La2ScInO6 in P21/c, monoclinic | N12 | calculated largest spacing between adjacent energy levels near the Fermi level: 3.655 eV | calculated energy gap between occupied and unoccupied states: 3.655 eV
NbAuAl in I4mm, tetragonal, neutral missing Nb atom, supercell size: 27 atoms, reference: pure elements | PET-MAD-S 1.6 (machine-learned potential) | defect formation energy: 1.53 eV
Cr2CoB2 in P4/mbm, tetragonal | r²SCAN+rVV10 | DOS within ~0.4 eV of E_F: 0.567 states/eV per atom | spin polarization near the Fermi level: 41.58 % | largest on-site spin moment: 1.717 μB
CrPt12Pd3 in P4/mmm, tetragonal, substitutional Fe on the Pt site (site 2 of 5), doped with 4.17% iron | DFT-r2SCAN (remark: doubtful) | DOS within ~0.4 eV of E_F: 1.211 states/eV per atom